| Formula | Functional | Resistivity from phonons at 300 K (in the basal plane) [μΩ cm] | Resistivity from phonons at 300 K (along c) [μΩ cm] | Electron-phonon coupling constant λ | Electrons' mean free path at 300 K [nm] |
|---|---|---|---|---|---|
| ε-Fe2N-type V2C | r2SCAN meta-GGA | 43.02 | 28.28 | 0.280 | 5.140 |